We ran r2SCAN+rVV10 on rhombohedral Al5Cu (R-3c, No. 167) (remark: doubtful) and found that its density of states within about 0.4 eV of the Fermi level is 0.418 states/eV per atom.
We ran DFT-LDA on orthorhombic Zr3HfSi4 (Pmma, No. 51) and found that its density of states within about 0.4 eV of the Fermi level is 0.498 states/eV per atom.
We ran r2SCAN meta-GGA on monoclinic TiGeSi (P2, No. 3) (at a pressure of 8 GPa) (remark: doubtful) and found that its density of states within about 0.4 eV of the Fermi level is 0.326 states/eV per atom.
When TiNbAlC (P-6m2) is calculated with r2SCAN meta-GGA, the density of states within about 0.4 eV of the Fermi level is 0.325 states/eV per atom and the energy relative to the P-3m1 order with 0% unlike pairs is -20.72 meV/atom.
When orthorhombic WMo3Si8 (Immm, No. 71) is calculated with DFT (PBE), the density of states within about 0.4 eV of the Fermi level is 0.126 states/eV per atom.
When orthorhombic ZnCd2NiMg2 (F222, No. 22) (uniaxial strain ∥ [100]: +2%) is calculated with DFT (PBEsol), the density of states within about 0.4 eV of the Fermi level is 0.302 states/eV per atom, the energy relative to the unstrained cell is 0.994 meV/atom and the uniaxial stress, positive in tension is 1.336 GPa.
When HfWV2S8 (P2/m) is calculated with r2SCAN meta-GGA, the density of states within about 0.4 eV of the Fermi level is 0.619 states/eV per atom.
We ran DFT-LDA on Zr3TiN2 (Imma) (Imm2 order) and found that its density of states within about 0.4 eV of the Fermi level is 0.527 states/eV per atom and its energy relative to the Amm2 order is 6.907 meV/atom.
When monoclinic Ni2Pt3Fe (P2/m, No. 10) (+0.8% biaxial strain parallel to (001)) is calculated with DFT (PBEsol), the density of states within about 0.4 eV of the Fermi level is 1.230 states/eV per atom, the spin polarisation near the Fermi level is -32.44 %, the largest spin moment on one atom is 2.927 μB, the energy relative to the unstrained cell is 2.194 meV/atom and the mean in-plane stress, positive in tension is 3.521 GPa.
When orthorhombic TaAlLiP3 (Ama2, No. 40) (+3% shear, axes [001] and [010]) is calculated with DFT (PBEsol), the density of states within about 0.4 eV of the Fermi level is 0.295 states/eV per atom, the energy relative to the unstrained cell is 0.625 meV/atom and the shear stress is 0.332 GPa.
We ran DFT (PBEsol) on hexagonal Ru2ZrBa3O9 (P6_3/mmc, No. 194) (-1.2% biaxial strain parallel to (0001)) and found that its density of states within about 0.4 eV of the Fermi level is 0.439 states/eV per atom, its energy relative to the unstrained cell is 3.427 meV/atom and its mean in-plane stress, positive in tension is -3.293 GPa.
We ran PBE+D3(BJ) on monoclinic MoSnS4 (P2_1/m, No. 11) (-1% biaxial strain parallel to (001)) and found that its density of states within about 0.4 eV of the Fermi level is 0.245 states/eV per atom, its energy relative to the unstrained cell is 2.388 meV/atom and its mean in-plane stress, positive in tension is -1.916 GPa.
When orthorhombic IrW2NbO8 (Cmmm, No. 65) (+3.38% shear, axes [100] and [010]) is calculated with DFT (PBE) (remark: doubtful), the density of states within about 0.4 eV of the Fermi level is 0.487 states/eV per atom.
When tetragonal Ti6HfN7 (I4/mmm, No. 139) is calculated with r2SCAN meta-GGA, the density of states within about 0.4 eV of the Fermi level is 0.410 states/eV per atom.
We ran DFT (PBE) on rhombohedral Si7C4Ge3 (R3m, No. 160) (at a pressure of 3 GPa) and found that its density of states within about 0.4 eV of the Fermi level is 0.233 states/eV per atom.
When tetragonal Cu2La2PbO6 (I4/mmm, No. 139) is calculated with revTPSS, the density of states within about 0.4 eV of the Fermi level is 0.168 states/eV per atom.